Simulation summary

| Crystal | Symmetry | Case | Functional | Remark | Result |
|---|---|---|---|---|---|
| cubic ruthenium monosilicide (RuSi) | Pm-3m, no. 221 | vacancies created by randomly removing Ru atoms, defect-to-lattice-site ratio 2.8:100, corresponding to 6% of the ruthenium positions | PBEsol | - | density of states at the Fermi level 0.20 states/(eV atom) |
| gas-phase dissociation AsH2(OEt)⁺ → AsH(OEt) + H⁺ | - | - | ωB97M-V//ωB97X-D3(BJ) | not checked against measurements | dissociation energy at 0 K 7.36 eV |
| 4-atom Mn cluster on single-layer hexagonal BN | - | lowest-energy structure found, unreacted with the surface | rev-vdW-DF2 | the same calculation in r2SCAN+rVV10 missed its lab check; the flat form may be barely stable, or a saddle; its magnetic state differs between methods | binding energy per atom against isolated adatoms (positive if bound) 0.95 eV; energy to detach one atom as an isolated adatom 1.76 eV; binding energy per atom against free atoms (positive if bound) 1.11 eV; energy to split into adsorbed clusters of 2 and 2 atoms 2.31 eV |
| rutile SnO2 | P42/mnm | Er on Sn's site | DD-RSH-CAM | a lower state may be missing; this method missed its lab check on levels | emission width at 300 K (electron capture at charge 0) 0.69 eV |
| substitutional Cl at the Si site 4.2 Å below the Si-terminated (011) surface of MnP-type RhSi | - | indexed with b < a < c | RPBE on rescaled rev-vdW-DF2 geometries | the same calculation in rev-vdW-DF2 missed its lab check on pure metals | substitution energy (Cl taken from gaseous HCl minus ½ H2, Si returned to solid Si) 3.97 eV |
| pristine amorphous Al2O3 | - | reaction MoF6 → MoF5* + F*, 1.11 nm² supercell | r2SCAN+rVV10 | this method missed its lab check on barriers; a higher saddle may lie on the way; one patch of a glass that a learned potential made | transition-state energy (relative to the separated reactants) -2.47 eV |
| amorphous SiO2 with an OH density of 4.1 per nm², holding the product of O-H* + MoO2Br2 → O-MoO2Br* + HBr | - | reaction MoO2Br* + H2 → MoHOBr(OH)*, 1.45 nm² supercell | optB88-vdW//r2SCAN+rVV10 | not checked against measurements; a lower path may exist; one patch of a glass that a learned potential made; the slab has a lower form | activation barrier (from the adsorbed state) 1.62 eV; transition-state energy (relative to the separated reactants) 1.44 eV |
| CH3N(C)CH2C(CH)O adsorbed on Ni(111) | - | - | optB88-vdW//rev-vdW-DF2 | the same calculation in rev-vdW-DF2 missed its lab check | formation energy (against CH4(g), NH3(g), H2O(g) and H2(g)) 5.48 eV |
| baddeleyite-type hafnia | - | H-Si pair (H_i–Si_Hf), charge -1, C1 symmetry, local vibrational mode: the highest of 6, mainly a stretch of Si-H | HSE06 at r2SCAN's lattice | - | harmonic wavenumber 2735 cm-1 |
| aqueous-phase reaction between HF and SiF2(OH)(OSiF3) forming SiF4 and SiF2(OH)2 | - | 1 M undissociated species in pure water, implicit solvent only | ωB97M-V/SMD//B3LYP-D4 | checked against only a few measurements; the continuum hydrates HF too weakly | Gibbs energy of reaction at 25 °C -22.8 kJ/mol; electronic energy of reaction -14.1 kJ/mol |
| the reaction Ru(EtCp)2* + O* → Ru(cyclo[C(CHCH3)CHCHCHCH])(EtCp)* + OH* on Ru(0001) precovered with 7.5 O per nm² | - | 1.59 nm² cell | harmonic transition-state theory on optB88-vdW//rev-vdW-DF2 | the same calculation in rev-vdW-DF2 missed its lab check on clean surfaces' barriers; may be too fast, as any rise to the separated fragments isn't counted | log10 of the forward rate constant in s⁻¹ (200 °C, per site at unit coverages) -2.7; log10 of the forward rate constant in s⁻¹ (300 °C, per site at unit coverages) 0.1; log10 of the forward rate constant in s⁻¹ (400 °C, per site at unit coverages) 2.1 |
| SiI3_ads → SiI2_ads + I_ads on silicon-terminated tetragonal MoSi2(112) | - | - | harmonic transition-state theory on RPBE//rev-vdW-DF2 | a pose with a barely broken bond is lower | log10 of the backward rate constant in s⁻¹ (300 °C, per site at unit coverages) 6.0 |
| dissociation of adsorbed SiI2 into adsorbed SiI and an adsorbed I atom on Si-terminated IrSi(011) (axes b < a < c) | - | - | harmonic transition-state theory on r2SCAN+rVV10//rev-vdW-DF2 | the same calculation in rev-vdW-DF2 missed its lab check on barriers | log10 of the forward rate constant in s⁻¹ (200 °C) 9.8; log10 of the forward rate constant in s⁻¹ (300 °C) 10.3; log10 of the forward rate constant in s⁻¹ (400 °C) 10.6; log10 of the reaction probability per collision from the gas (300 °C) 0.0 |
| an adlayer of C6H6 on Si-terminated C54-TiSi2(111) | - | 1.82 nm² cell | rev-vdW-DF2 | not checked against measurements; a forced packing, past saturation | mean adsorption energy per adsorbate (negative if bound) (4.4 per nm²) 1.13 eV |
| shorted metal-ferroelectric-metal structure of Pca2_1 ZrO2(001) with Mo(110) as top and bottom electrodes | - | 8-cation-layer film, bcc-Mo strained to the film lattice, abrupt monodomain model, polarization referenced to the cubic fluorite phase | PBEsol on r2SCAN+rVV10 geometries | the same calculation in HSE06 missed its lab check | electron barrier (interface that the polarization points away from) 1.24 eV; electron barrier (interface that the polarization points toward) 1.06 eV; hole barrier (interface that the polarization points away from) 2.60 eV; hole barrier (interface that the polarization points toward) 2.79 eV |
| amorphous InGaZnO4 | - | O atom (bonded to 1 Ga and 3 Zn; 3.29 Å from the defect) at interstitial H (charge -1; as H on metal; nearest metals Zn at 1.7 Å, In at 1.9 Å, Zn at 2.7 Å, In at 2.9 Å and Ga at 3.3 Å) | LAK on r2SCAN geometries | such values missed their lab check; a learned potential made the glass; usually not the lowest form at this charge; includes a lasting rearrangement of the glass | quadrupole coupling C_Q of ¹⁷O -3.43 MHz |
| AlH2 adsorbed on Cu(111) | - | - | optB88-vdW//rev-vdW-DF2 | the same calculation in rev-vdW-DF2 missed its lab check; some starts fell apart, so it may be short-lived | formation energy (against Al(s) and H2(g)) -0.33 eV |
| CHCHCHCC on Ni/Si-terminated NiSi(111) with 13.0 preadsorbed Si atoms per nm² | - | surface cell area 1.16 nm² | rev-vdW-DF2 | - | shortest bond from adsorbate C to surface Si 1.82 Å; longest C-C bond length within the adsorbate 1.42 Å; longest C-H bond length within the adsorbate 1.10 Å |
| Mn at the Σ5 (210)[001] symmetric tilt grain boundary in fcc Ir | - | substituting for Ir, 3.03 solute atoms per nm² | PBEsol + Landauer transport | the same calculation in r2SCAN missed its lab check on pure metals' clean boundaries; what a magnetic solute adds depends strongly on the functional; may not be converged | specific resistance added to the clean boundary's 0.103 fΩ m²; specific resistance 0.551 fΩ m²; mean electron reflection probability 53.2 %; Landauer conductance per area 0.9657 ×10¹⁵ S/m² |
| cubic tungsten (W) | Im-3m, no. 229 | interstitial Br (Br_i), minimum-energy Br site, 5 W in the coordination shell, W dislodged from host lattice sites, Br2 as source gas | PBEsol on rescaled r2SCAN geometries | not checked against measurements; the small cell strains the interstitial, raising its energy | solution energy (without zero-point energy) 10.66 eV; solution energy (with zero-point energy from r2SCAN) 10.71 eV |
| reaction MoH2Cp2* + O* → MoH2(Cp)* + cyclo[CH(O)CHCHCHCH]* on Mo(110) | - | - | harmonic transition-state theory on RPBE//rev-vdW-DF2 | a lower minimum lies just before the saddle | log10 of the forward rate constant in s⁻¹ (200 °C, per site at unit coverages) 2.8; log10 of the forward rate constant in s⁻¹ (300 °C, per site at unit coverages) 4.7; log10 of the forward rate constant in s⁻¹ (400 °C, per site at unit coverages) 6.0 |
| diamond (carbon) | - | S_i diffusion, path: the lowest for long-range travel, charge 0 | PBEsol | the same calculation in r2SCAN missed its lab check | migration volume (positive if pressure raises the barrier) 1.2 Å³; slope of the migration barrier with tensile biaxial strain in the (001) plane (minimum over orientations) -89 meV/%; slope of the migration barrier with tensile biaxial strain in the (001) plane (maximum over orientations) -41 meV/%; slope of the migration barrier with tensile strain under uniaxial stress along [110] (minimum over orientations) -237 meV/%; slope of the migration barrier with tensile strain under uniaxial stress along [110] (maximum over orientations) 197 meV/% |
| the gas-phase protolysis BCl3 + HN(CH3)2 → BCl2N(CH3)2 + HCl | - | - | ωB97M-V//ωB97X-D3(BJ) | - | Eckart tunneling factor at the highest transition state (100 °C) 1; Eckart tunneling factor at the highest transition state (200 °C) 1; Eckart tunneling factor at the highest transition state (300 °C) 1; Eckart tunneling factor at the highest transition state (400 °C) 1 |
| diamond cubic Si | Fd-3m | Br migration by the interstitial mechanism, path: the lowest for long-range travel, charge +1 | r2SCAN | a change of spin could lower the barrier | migration barrier 1.56 eV |